DFT results

At the HSE06 ΔSCF on r2SCAN+rVV10 geometries level, a C atom (in a molecule with no bond to the surface; bonded to H and 2 C; one of 5 alike) of intact adsorbed aniline on a-SiO2 (4.1 Si-CH3/nm²) (adsorbed at a surface density of 0.69 × 10¹⁴ per cm²) (remark: not checked against measurements; one small patch, and a learned potential made the glass) shows a core-level C 1s binding-energy shift (relative to C bonded to H and 2 C in gaseous aniline, 1.39 and 1.40 Å from its heavy neighbours) of -1.17 eV.